Calculated properties

* RuO2 (space group P42/mnm): r2SCAN lowest plasma energy Ep over electric-field directions 3.39 eV, ratio of the second-largest to the largest principal plasma energy 1, planar-surface αs 44 %, T_vis (daylight, 10 nm thick film) 85 %, plasmonic FOM (−Re ε/Im ε) at 633 nm 2.10, power reflection coefficient at 633 nm 73 %
* Ca1 Cu3 Y1 (space group Cmcm), wavelength: 633, thickness: 10: r2SCAN lowest plasma energy Ep over electric-field directions 3.90 eV, ratio of the second-largest to the largest principal plasma energy 0.84, power reflection coefficient at 633 nm 73 %, plasmonic FOM (−Re ε/Im ε) at 633 nm 1.27, L* value 84, CIELAB red–green component 4
* Mg2Ir6B (space group Fm-3m), wavelength: 633, thickness: 10: PBEsol lowest plasma energy Ep over electric-field directions 4.43 eV, ratio of the second-largest to the largest principal plasma energy 1, power reflection coefficient at 633 nm 65 %, plasmonic FOM (−Re ε/Im ε) at 633 nm 0.39, L* value 83, CIELAB red–green component -1
* In2 Se5 Y2 (space group P-3m1): r²SCAN+rVV10 lowest plasma energy Ep over electric-field directions 0.22 eV, ratio of the second-largest to the largest principal plasma energy 1, planar-surface αs 68 %, T_vis (daylight, 10 nm thick film) 54 %, plasmonic FOM (−Re ε/Im ε) at 1550 nm 0.34, power reflection coefficient at 1550 nm 59 %
* Ca3 Se4 Y1 (space group Cmmm): r²SCAN+rVV10 lowest plasma energy Ep over electric-field directions 3.21 eV, ratio of the second-largest to the largest principal plasma energy 0.92, planar-surface αs 69 %, T_vis (daylight, 10 nm thick film) 93 %, plasmonic FOM (−Re ε/Im ε) at 633 nm 0.00, power reflection coefficient at 633 nm 7 %
* Bi1 In4 Te3 (space group I4/mmm), wavelength: 633, thickness: 10: r²SCAN+rVV10 lowest plasma energy Ep over electric-field directions 5.85 eV, ratio of the second-largest to the largest principal plasma energy 1, power reflection coefficient at 633 nm 51 %, plasmonic FOM (−Re ε/Im ε) at 633 nm 0.00, L* value 78, CIELAB red–green component -1
* N5 Sc4 Ti1 (space group I4/mmm): r2SCAN lowest plasma energy Ep over electric-field directions 2.38 eV, ratio of the second-largest to the largest principal plasma energy 1, planar-surface αs 64 %, T_vis (daylight, 200 nm thick film) 6 %, plasmonic FOM (−Re ε/Im ε) at 555 nm 0.00, power reflection coefficient at 555 nm 28 %
* Sc2AsTe (space group R-3m), wavelength: 633, thickness: 10: r2SCAN lowest plasma energy Ep over electric-field directions 2.58 eV, ratio of the second-largest to the largest principal plasma energy 1, spectral width of the transparent region above the lowest plasmon frequency 0.00 eV, power reflection coefficient at 633 nm 32 %, plasmonic FOM (−Re ε/Im ε) at 633 nm 0.00, L* value 63
* Os2 Si2 Th1 (space group I4/mmm), wavelength: 800, thickness: 10: r2SCAN lowest plasma energy Ep over electric-field directions 3.64 eV, ratio of the second-largest to the largest principal plasma energy 0.67, power reflection coefficient at 800 nm 42 %, plasmonic FOM (−Re ε/Im ε) at 800 nm 0.07, L* value 69, CIELAB red–green component -2
* Tm2Au2In (space group P4/mbm): r2SCAN lowest plasma energy Ep over electric-field directions 3.18 eV, ratio of the second-largest to the largest principal plasma energy 0.55
* Rb2Sb3Te6 (space group C2/m), wavelength: 633, thickness: 10: r²SCAN+rVV10 lowest plasma energy Ep over electric-field directions 0.47 eV, ratio of the second-largest to the largest principal plasma energy 0.98, power reflection coefficient at 633 nm 44 %, plasmonic FOM (−Re ε/Im ε) at 633 nm 0.00, L* value 74, CIELAB red–green component -2
* Ca3 N1 (space group P63/mcm): r²SCAN+rVV10 lowest plasma energy Ep over electric-field directions 2.79 eV, ratio of the second-largest to the largest principal plasma energy 0.66, planar-surface αs 46 %, T_vis (daylight, 10 nm thick film) 83 %, plasmonic FOM (−Re ε/Im ε) at 1064 nm 1.55, power reflection coefficient at 1064 nm 82 %
* Cs2Li2As (space group R-3m): r2SCAN lowest plasma energy Ep over electric-field directions 1.23 eV, ratio of the second-largest to the largest principal plasma energy 1, planar-surface αs 80 %, T_vis (daylight, 10 nm thick film) 78 %, plasmonic FOM (−Re ε/Im ε) at 633 nm 0.00, power reflection coefficient at 633 nm 16 %
* Ga3 S4 (space group P-43m): r²SCAN+rVV10 lowest plasma energy Ep over electric-field directions 3.52 eV, ratio of the second-largest to the largest principal plasma energy 1, planar-surface αs 62 %, T_vis (daylight, 10 nm thick film) 96 %, plasmonic FOM (−Re ε/Im ε) at 633 nm 0.00, power reflection coefficient at 633 nm 3 %
* Sc2ZrN3 (space group C2/m): r2SCAN lowest plasma energy Ep over electric-field directions 5.58 eV, ratio of the second-largest to the largest principal plasma energy 1, planar-surface αs 40 %, T_vis (daylight, 10 nm thick film) 94 %, plasmonic FOM (−Re ε/Im ε) at 633 nm 1.05, power reflection coefficient at 633 nm 46 %
* Mg1 N2 Ta1 (space group I41/amd): r2SCAN lowest plasma energy Ep over electric-field directions 2.89 eV, ratio of the second-largest to the largest principal plasma energy 1, planar-surface αs 43 %, T_vis (daylight, 10 nm thick film) 70 %, plasmonic FOM (−Re ε/Im ε) at 633 nm 0.00, power reflection coefficient at 633 nm 67 %
* Ca3Zn (space group Cmcm): r2SCAN lowest plasma energy Ep over electric-field directions 3.03 eV, ratio of the second-largest to the largest principal plasma energy 0.97, planar-surface αs 29 %, T_vis (daylight, 10 nm thick film) 53.2 %, plasmonic FOM (−Re ε/Im ε) at 555 nm 1.46, power reflection coefficient at 555 nm 69 %
* O5 Sr4 Tl1 (space group I4/m): r²SCAN+rVV10 lowest plasma energy Ep over electric-field directions 0.41 eV, ratio of the second-largest to the largest principal plasma energy 0.13, planar-surface αs 77 %, T_vis (daylight, 10 nm thick film) 67 %, plasmonic FOM (−Re ε/Im ε) at 633 nm 0.00, power reflection coefficient at 633 nm 21 %
* Ba1 Cu2 K1 Te4 (space group I4mm): r²SCAN+rVV10 lowest plasma energy Ep over electric-field directions 0.12 eV, ratio of the second-largest to the largest principal plasma energy 1, planar-surface αs 50 %, T_vis (daylight, 10 nm thick film) 85 %, plasmonic FOM (−Re ε/Im ε) at 633 nm 0.00, power reflection coefficient at 633 nm 38 %
* Ge1 La4 Sb1 Te2 (space group P2/m): r2SCAN lowest plasma energy Ep over electric-field directions 2.94 eV, ratio of the second-largest to the largest principal plasma energy 0.99, planar-surface αs 66 %, T_vis (daylight, 10 nm thick film) 46 %, plasmonic FOM (−Re ε/Im ε) at 633 nm 0.00, power reflection coefficient at 633 nm 30 %
* Cu3 In1 (space group P63/mmc), wavelength: 633, thickness: 10: PBEsol lowest plasma energy Ep over electric-field directions 8.05 eV, ratio of the second-largest to the largest principal plasma energy 0.93, power reflection coefficient at 633 nm 82 %, plasmonic FOM (−Re ε/Im ε) at 633 nm 2.87, L* value 76, CIELAB red–green component 27
* Ta1 Ti1 (space group P4/nmm), wavelength: 555, thickness: 200: PBEsol lowest plasma energy Ep over electric-field directions 5.25 eV, ratio of the second-largest to the largest principal plasma energy 1, power reflection coefficient at 555 nm 46 %, plasmonic FOM (−Re ε/Im ε) at 555 nm 0.00, L* value 73.9, CIELAB red–green component 4
* Al1 Ir1 Mg2 (space group P63/mmc): r2SCAN lowest plasma energy Ep over electric-field directions 4.18 eV, ratio of the second-largest to the largest principal plasma energy 1, planar-surface αs 41 %, T_vis (daylight, 10 nm thick film) 30 %, plasmonic FOM (−Re ε/Im ε) at 633 nm 0.00, power reflection coefficient at 633 nm 40 %
* orthorhombic SrNbO3: r²SCAN+rVV10 lowest plasma energy Ep over electric-field directions 4.65 eV, ratio of the second-largest to the largest principal plasma energy 0.99, planar-surface αs 36 %, T_vis (daylight, 10 nm thick film) 97 %, plasmonic FOM (−Re ε/Im ε) at 633 nm 3.61, power reflection coefficient at 633 nm 76 %
* purple bronze TlMo6O17: r2SCAN lowest plasma energy Ep over electric-field directions 0.02 eV, ratio of the second-largest to the largest principal plasma energy 1, planar-surface αs 65 %, T_vis (daylight, 200 nm thick film) 54 %, plasmonic FOM (−Re ε/Im ε) at 555 nm 0.00, power reflection coefficient at 555 nm 2 %
* tetragonal WSi2 (space group I4/mmm): r2SCAN lowest plasma energy Ep over electric-field directions 2.62 eV, ratio of the second-largest to the largest principal plasma energy 0.89, planar-surface αs 57 %, T_vis (daylight, 10 nm thick film) 26 %, plasmonic FOM (−Re ε/Im ε) at 350 nm 0.00, power reflection coefficient at 350 nm 51 %
* Na2 P1 Pd1 (space group Cmcm), wavelength: 633, thickness: 10: PBEsol lowest plasma energy Ep over electric-field directions 1.41 eV, ratio of the second-largest to the largest principal plasma energy 0.86, power reflection coefficient at 633 nm 34 %, plasmonic FOM (−Re ε/Im ε) at 633 nm 0.00, L* value 62, CIELAB red–green component 8
* rocksalt scandium monosulphide (space group Fm-3m): r2SCAN lowest plasma energy Ep over electric-field directions 6.70 eV, ratio of the second-largest to the largest principal plasma energy 1, planar-surface αs 25 %, T_vis (daylight, 200 nm thick film) 0.00 %, plasmonic FOM (−Re ε/Im ε) at 555 nm 1.92, power reflection coefficient at 555 nm 68 %
* NiAs-type scandium monotelluride (space group P63/mmc), wavelength: 555, thickness: 200: PBEsol lowest plasma energy Ep over electric-field directions 2.94 eV, ratio of the second-largest to the largest principal plasma energy 0.79, power reflection coefficient at 555 nm 29 %, plasmonic FOM (−Re ε/Im ε) at 555 nm 0.00, L* value 61.1, CIELAB red–green component 5
* S4 Sc3 (space group C2/m): r²SCAN+rVV10 lowest plasma energy Ep over electric-field directions 2.34 eV, ratio of the second-largest to the largest principal plasma energy 0.95, planar-surface αs 67 %, T_vis (daylight, 10 nm thick film) 82 %, plasmonic FOM (−Re ε/Im ε) at 633 nm 0.00, power reflection coefficient at 633 nm 13 %
* Nb2 O6 Sc1 (space group P21/c): r2SCAN lowest plasma energy Ep over electric-field directions 1.25 eV, ratio of the second-largest to the largest principal plasma energy 0.79, planar-surface αs 76 %, T_vis (daylight, 10 nm thick film) 95 %, plasmonic FOM (−Re ε/Im ε) at 633 nm 0.00, power reflection coefficient at 633 nm 5 %
* Sr7In3N2 (space group Cmmm), wavelength: 555, thickness: 200: PBEsol lowest plasma energy Ep over electric-field directions 1.85 eV, ratio of the second-largest to the largest principal plasma energy 0.75, power reflection coefficient at 555 nm 44 %, plasmonic FOM (−Re ε/Im ε) at 555 nm 0.00, L* value 72.5, CIELAB red–green component 1